[r2SCAN+rVV10 shifted to the HSE06 gap] CeGdH₂Br₄ [P6̄m2, no. 187]: photon energy hν at the 1 per micron onset of direct absorption = 3.87 eV, computed absorption onset relative to the band gap = 0.00 eV, photon energy hν at the 10 per micron onset of direct absorption = 6.73 eV, optical absorption coefficient for vertical transitions at a wavelength of 589 nm = 0.00 per μm, maximum theoretical PV efficiency for a 0.5-micrometer-thick absorber (direct absorption only) = 0.1 %